Computed values

## Ti5RhSb2 (space group I4/mcm)
DFT (r2SCAN) results
log moment slope with log volume: 4.04
hydrostatic bulk modulus: 120 GPa

## cubic ZrCoNiAl (space group F-43m, No. 216)
DFT (r2SCAN) results
log moment slope with log volume: 0.69
hydrostatic bulk modulus: 157 GPa

## tetragonal Ta2MnNi9 (space group P4/mmm, No. 123)
DFT (r2SCAN) results
log moment slope with log volume: 0.25
hydrostatic bulk modulus: 219 GPa

## B2 GdAl
DFT (r2SCAN) results
log moment slope with log volume: 0.08
hydrostatic bulk modulus: 62.7 GPa

## CrCo5 (space group Amm2)
DFT (r2SCAN) results
log moment slope with log volume: 1.54
hydrostatic bulk modulus: 179 GPa

## monoclinic MnSnSe3 (space group P2_1/m, No. 11)
r2SCAN+rVV10 results
log moment slope with log volume: 0.21
hydrostatic bulk modulus: 32.5 GPa

## monoclinic Cu3O2(AsF6) (space group C2/m, No. 12)
r2SCAN+rVV10 results
log moment slope with log volume: 0.01
hydrostatic bulk modulus: 25.4 GPa

## cubic Ba4Os6O18Cl (space group I23, No. 197)
DFT (r2SCAN) results
log moment slope with log volume: 2.01
hydrostatic bulk modulus: 129 GPa

## hexagonal La3MnBi5 (space group P6_3/mcm, No. 193)
r2SCAN+rVV10 results
log moment slope with log volume: 0.42
hydrostatic bulk modulus: 55.9 GPa

## monoclinic Mn3As2 (space group C2/m, No. 12)
DFT (r2SCAN) results
log moment slope with log volume: 0.53
hydrostatic bulk modulus: 65.0 GPa

## monoclinic SrMnAl11 (space group C2/m, No. 12)
DFT (r2SCAN) results
log moment slope with log volume: 1.49
hydrostatic bulk modulus: 70.3 GPa

## tetragonal Cu2MnSbS4 (space group I-42m, No. 121)
DFT (r2SCAN) results
log moment slope with log volume: 0.50
hydrostatic bulk modulus: 67.4 GPa

## orthorhombic TBCCO-2201 (space group Cmce, No. 64)
DFT (r2SCAN) results
log moment slope with log volume: 1.99
hydrostatic bulk modulus: 77.5 GPa

## Ba2Mn(BO3)2 (space group C2/m)
r2SCAN+U results
log moment slope with log volume: 0.03
hydrostatic bulk modulus: 78.9 GPa

## trigonal W3Mn8Al (space group P3m1, No. 156)
DFT (r2SCAN) results
log moment slope with log volume: 2.65
hydrostatic bulk modulus: 121 GPa

## tetragonal Sc2Hf2Sn2C (space group I4/mmm, No. 139)
DFT (r2SCAN) results
log moment slope with log volume: 3.14
hydrostatic bulk modulus: 99.9 GPa

## ScTi2Pd2In3 (space group Amm2)
DFT (r2SCAN) results
log moment slope with log volume: 2.26
hydrostatic bulk modulus: 107 GPa

## Ca5Si3F (space group I4/mcm)
DFT (r2SCAN) results
log moment slope with log volume: 0.29
hydrostatic bulk modulus: 49.1 GPa

## rhombohedral YCo2Ni (space group R-3m, No. 166)
DFT (r2SCAN) results
log moment slope with log volume: 0.98
hydrostatic bulk modulus: 129 GPa

## tetragonal LaNiRuP2 (space group I-4m2, No. 119)
DFT (r2SCAN) results
log moment slope with log volume: 0.69
hydrostatic bulk modulus: 118 GPa

## orthorhombic Mg2Ru5GaB2 (space group Pmc2_1, No. 26)
DFT (r2SCAN) results
log moment slope with log volume: 6.58
hydrostatic bulk modulus: 196 GPa

## Zr4CoRh (space group I422)
DFT (r2SCAN) results
log moment slope with log volume: 2.85
hydrostatic bulk modulus: 114 GPa

## monoclinic Y3CoCu (space group C2/m, No. 12)
DFT (r2SCAN) results
log moment slope with log volume: 2.75
hydrostatic bulk modulus: 47.2 GPa

## monoclinic YZrFe2Ge2C (space group Cm, No. 8)
DFT (r2SCAN) results
log moment slope with log volume: 1.01
hydrostatic bulk modulus: 129 GPa

## hexagonal Nd2Co7B3 (space group P6/mmm, No. 191)
DFT (r2SCAN) results
remark: 4f moments left out
log moment slope with log volume: 1.50

## rhombohedral AuCrS2 (space group R-3m, No. 166)
DFT (r2SCAN) results
log moment slope with log volume: 0.53
hydrostatic bulk modulus: 75.9 GPa

## FePtP (space group P4/nmm)
DFT (r2SCAN) results
log moment slope with log volume: 3.37
hydrostatic bulk modulus: 148 GPa

## Sr2Ni5Cu5 (space group Pmmm)
DFT (r2SCAN) results
log moment slope with log volume: 4.72
hydrostatic bulk modulus: 111 GPa

## orthorhombic Ni3Pt (space group Pmm2, No. 25)
DFT (r2SCAN) results
log moment slope with log volume: 1.01
hydrostatic bulk modulus: 210 GPa

## Mn2CoGa (space group Imm2)
DFT (r2SCAN) results
log moment slope with log volume: 0.69
hydrostatic bulk modulus: 115 GPa

## Fe5Ge (space group P-3m1)
DFT (r2SCAN) results
log moment slope with log volume: 0.57
hydrostatic bulk modulus: 173 GPa

## Sr8Al7 (space group P213)
DFT (r2SCAN) results
log moment slope with log volume: -0.14
hydrostatic bulk modulus: 29.3 GPa